First-principles data

the reaction Ru(chd)(CO)3* → Ru(cyclo[CH2CHCHCHCHCH])(CO)3* + H* on Ru(10-15) precovered with 5.9 CO per nm², 1.69 nm² cell, chd: 1,3-cyclohexadiene | harmonic transition-state theory on RPBE//rev-vdW-DF2 (remark: an adsorbate's ring lies on the surface, and has nearly left its metal; an adsorbed state may be short-lived; the barrier may be far too high, as the path may not begin at the reactant's lowest pose) | log10 of the site-normalized backward rate constant in s⁻¹ at unit coverages, 300 °C -9.3
amorphous Ga-Zn oxide (Ga:Zn = 1:2), H atom (of a hydroxyl; nearest O at 0.972 and 1.85 Å; its O has Zn at 1.87 Å (which has 4 O), Zn at 1.93 Å (4 O)) at interstitial H (charge +1; as a hydroxyl; nearest metals Zn at 2.4 Å, Zn at 2.5 Å, Ga at 2.6 Å, Zn at 2.7 Å and Ga at 3.4 Å) | r2SCAN (remark: such values missed their lab check, which had only other elements; a learned potential made the glass; includes a lasting rearrangement of the glass) | NQCC C_Q for ²H 0.266 MHz | quadrupolar asymmetry parameter ηQ 0.06
Ir(111) surface with a 1/4 ML (2×2) oxygen overlayer in fcc hollow sites, N atom (bonded to 2 C and Ta; N-C 1.45 to 1.46 Å, N-Ta 2.04 Å; one of 2 alike) of intact adsorbed Ta(NMe2)5, adsorbed at an areal density of 0.98/nm² | RPBE ΔSCF on r²SCAN+rVV10 geometries (remark: not checked against measurements; at best metastable, as a reacted form is lower; the hole is probably overscreened in this small cell) | core-level N 1s binding-energy shift (relative to N bonded to 2 C and Ta in gaseous Ta(NMe2)5, which has several such atoms, after adding the adsorbate-free surface's work function) 0.46 eV
clean (-111) facet of m-HfO2, band of the rock of CH3 bonded to Si (the highest in wavenumber of 3 such; 2 modes per cell) at the reacting site after the step SiMe2(NMe2)2 → SiMe2(NMe2)* + NMe2*, slab model with a cell area of 1.3 nm² | r²SCAN+rVV10 (remark: such values missed their lab check in r2SCAN+rVV10; the product may have lower forms) | harmonic wavenumber of the lowest mode in the band 822 cm⁻¹ | harmonic wavenumber of the highest mode in the band 838 cm⁻¹
Si, defect pair of Te at a substitutional site and Al at a substitutional site, lowest-energy configuration for each charge state | HSE06 | ΔE_form at ε_vol = -1.5% (hydrostatic), q = +1, EF at VBM 162 meV | ΔE_form at ε_vol = +1.5% (hydrostatic), q = +1, EF at VBM -158 meV | formation energy shift for q = +1 at EF = EV under -2% in-plane biaxial strain on (001), energetically preferred orientation 357 meV | formation energy shift for q = +1 at EF = EV under +2% in-plane biaxial strain on (001), energetically preferred orientation -106 meV | E_form(ε = -1%) − E_form(ε = 0), uniaxial σ ∥ [110], q = +1, EF = EV, lowest-energy orientation 130 meV | E_form(ε = +1%) − E_form(ε = 0), uniaxial σ ∥ [110], q = +1, EF = EV, lowest-energy orientation -30 meV
amorphous indium gallium zinc oxide with an atomic ratio of In:Ga:Zn = 2:3:1, O atom (bonded to 3 In and 1 Zn; 2.65 Å from the defect) at an O vacancy with one H 3.4 Å away (charge -1; as H on metal; the missing O was bonded to 2 In, 1 Ga and 1 Zn; the metals nearest to the vacant site are In at 1.5 Å, In at 1.8 Å, In at 2.6 Å, In at 2.8 Å and Ga at 3.4 Å) | HSE06 on r²SCAN geometries (remark: such values missed their lab check; a learned potential made the glass; metals trap two of the electrons, and in HSE06 such forms are almost never as stable as charge +1) | ¹⁷O QCC (C_Q) -3.42 MHz
In interstitial near the amorphous HfO2/amorphous In3GaZn2O8 interface, 6.2 Å into the amorphous In3GaZn2O8 from interface 2, bonded to 6 O at charge +3 | TASK (remark: one site in one model; shallow levels aren't counted; includes a wider rearrangement of the stack; the defect moves or rebonds away from this site) | thermodynamically stable charge state for all Fermi levels in the gap of amorphous In3GaZn2O8 3 e
gaseous SiH2(NHtBu)2, name: bis(tert-butylamino)silane (BTBAS) | G0W0@ωB97X-D3(BJ)//ωB97X-D3(BJ) (remark: not checked against measurements) | negative of the energy of occupied level 19 relative to vacuum, counted from the highest, degenerate levels grouped 22.3 eV | negative of the energy of occupied level 20 relative to vacuum, counted from the highest, degenerate levels grouped 24.2 eV | negative of the energy of occupied level 21 relative to vacuum, counted from the highest, degenerate levels grouped 27.4 eV